First-principles data

[MS1] ordered W0.5Mo0.5S1.5Se0.5, substitutional As impurity at the S site (AsS) (site 2 of 3) in a sheet, 8.33% As doping (remark: doubtful): work function = 5.5 eV
[optB88-vdW] Sr2AuIn3 (Cm), Cd substituting for In (site 3 of 3), 1 in 12 (remark: doubtful: it includes the strain energy of another functional's geometry): substitution energy = 0.2 eV
[MACE-MPA-0 (machine-learned potential)] CaLaInGa (F-43m, no. 216): shear modulus (Hill average) = 22.34 GPa, Young's modulus (Hill average) = 57.01 GPa, elastic constant C11 = 61.96 GPa, elastic constant C12 = 32.64 GPa, elastic constant C44 = 29.63 GPa, Poisson's ratio (Hill average) = 0.276
[r2SCAN] ordered AlAs0.5Sb0.5 (I-42d, no. 122), substitutional Ga impurity at the Al site (GaAl), site fraction 1/20: calculated widest gap near the Fermi level = 1.575 eV, calculated gap between filled and empty levels = 1.575 eV
[GAM] ordered Hg0.75Zn0.25Se0.5Te0.5(11-20) slab (R3m, no. 160), thickness t = 8.8 Å (remark: doubtful: it includes the strain energy of another functional's geometry): surface energy = 0.0 J/m²
[LDA] Cr23C6 (Fm-3m, no. 225), substitutional B impurity at the C site (BC), site fraction 1/6 (remark: doubtful: it includes the strain energy of another functional's geometry): substitution energy = -0.1 eV
[PBEsol] Tl2VF6 (Fm-3m, no. 225), neutral missing vanadium atom (Va_{V}), 36 atoms per supercell, pure elements as reference (remark: doubtful): formation energy = 8.3 eV
[HISS] V6MnIn (Pm-3, no. 200), substitutional Cu impurity at the Mn site (Cu_{Mn}), site fraction 1/4: density of states within about 0.4 eV of the Fermi level = 0.611 states/eV per atom
[optB86b-vdW] TiPdZnAl (F-43m), (110) surface, 6.5 Å film (remark: doubtful: it includes the strain energy of another functional's geometry): surface energy = 1.6 J/m²
[PET-OMat-S (machine-learned potential)] WCrB2 (I41md, no. 109): volume = 10 Å³ per atom
[LDA] RuAsSe(001) slab (P21, no. 4), thickness t = 8.5 Å: work function = 5.2 eV
[LDA] V5Ga2Si (I4/mcm, no. 140) (remark: doubtful: it includes the strain energy of another functional's geometry): formation energy = -0.3 eV per atom
[HSE06] RuPtZnAl(110) slab (F-43m, no. 216), thickness t = 4.2 Å (remark: doubtful: it includes the strain energy of another functional's geometry): surface energy = 2.1 J/m²
[SCAN0] ordered BiAsSe2Te0.25S0.75 (Pm, no. 6): calculated band gap = 1.2 eV
[LDA] AsSeCl (P21/m, no. 11), two-dimensional crystal, 2-layer slab: electron affinity = 4.9 eV
[rev-vdW-DF2] ordered RuCl2.5Br0.5 (Amm2, no. 38), substitutional Te impurity at the Cl site (TeCl) (site 1 of 3), site fraction 1/20 (remark: doubtful: it includes the strain energy of another functional's geometry): substitution energy = 1.2 eV